Calculations on a native Hf interstitial (Hf<sub>i</sub>) in monoclinic HfO<sub>2</sub> (P2<sub>1</sub>/c, monoclinic) (charge +4) with r2SCAN yield a net atomic charge from Bader analysis for one Hf atom 2.9 Å from the center of the defect of 2.60 e, a Hf Bader charge (mean of 2 atoms, 3.0 Å from defect centre) of 2.62 e, a net atomic charge from Bader analysis for one Hf atom 3.2 Å from the center of the defect of 2.63 e, an O Bader charge (mean of 2 atoms, 3.3 Å from defect centre) of -1.35 e, a net atomic charge from Bader analysis for one Hf atom 3.3 Å from the center of the defect of 2.67 e and a net atomic charge from Bader analysis for one O atom 4.0 Å from the center of the defect of -1.26 e.